## FeBiTe in No. 14
r2SCAN meta-GGA results
remark: doubtful
average electron effective mass: 2.24 m_0

## NbPtSe3Te in No. 8
rev-vdW-DF2 results
volume per atom: 23 A^3/atom